First-principles data

With r²SCAN+U, we obtain for Co2Cs2O5 [No. 36] a D_calc of 4.10 g/cm³ and a ΔE vs. competing phases of 97 meV atom⁻¹. Calculations on Ac2NCl3 [No. 72] with r²SCAN+rVV10 yield a D_calc of 6.02 g/cm³, a ΔE vs. competing phases of -112 meV atom⁻¹ and an E_coh of 5.33 eV per atom. With DFT (r2SCAN), we obtain for NbLiNa2O4 [No. 20] a D_calc of 3.04 g/cm³, a ΔE vs. competing phases of 54 meV atom⁻¹ and an E_coh of 5.14 eV per atom. Calculations on A15 IrTi3 with DFT (r2SCAN) yield a D_calc of 8.90 g/cm³, a ΔE vs. competing phases of -29 meV atom⁻¹, an E_coh of 5.91 eV per atom and a DOS(EF) of 0.94 per eV per atom. Calculations on NaMnO4 [P3121] with DFT-PBE yield a D_calc of 1.59 g/cm³, a ΔE vs. competing phases of 28 meV atom⁻¹ and an E_coh of 4.38 eV per atom. With DFT-PBEsol, we obtain for Pb2Th5O12 [C2/m] a D_calc of 9.63 g/cm³. With DFT-PBE, we obtain for vacancy-ordered double perovskite cesium hexaiodotellurate a D_calc of 4.34 g/cm³, a ΔE vs. competing phases of -64 meV atom⁻¹ and an E_coh of 2.14 eV per atom. In the lab, it shows a density of 4.83 g/cm³ (K2PtCl6 type, calculated from X-ray cell, X-ray powder diffraction). Calculations on MnFe2O4 (Mn ferrite) [No. 74] with r²SCAN+U yield a D_calc of 4.99 g/cm³ and a ΔE vs. competing phases of 30 meV atom⁻¹. As measured, MnFe2O4 (spinel, Fd-3m) has a density of 4.87 g/cm³ (X-ray density). With DFT (r2SCAN), we obtain for Mg2Y5H8 [No. 139] a D_calc of 3.78 g/cm³, a ΔE vs. competing phases of 7 meV atom⁻¹, an E_coh of 3.50 eV per atom and a DOS(EF) of 0.25 per eV per atom. With r²SCAN+rVV10, we obtain for BiCs2SbO4 [No. 5] a D_calc of 5.91 g/cm³, a ΔE vs. competing phases of 0 meV atom⁻¹ and an E_coh of 3.88 eV per atom. Calculations on Al2Ho [No. 227] with DFT-PBEsol yield a D_calc of 6.21 g/cm³ and a DOS(EF) of 0.76 per eV per atom. In experiments on it, the density is 6.095 g/cm³ (X-ray density). Calculations on Tc2MnCaO6 [No. 7] with r²SCAN+U yield a D_calc of 5.65 g/cm³ and a ΔE vs. competing phases of 32 meV atom⁻¹.